* amorphous InGaZnO$_4$ cooled from the melt at 3 K/ps, metal atom (of those within 4 Å) whose 1s level changes most at interstitial H (charge +1): HSE06 ΔSCF on r2SCAN geometries (remark: not checked against measurements; a learned potential made the glass; most sites include a lasting rearrangement of the glass) 1σ of the Zn 2p CLS (N = 7 sites with Zn as that atom) 0.36 eV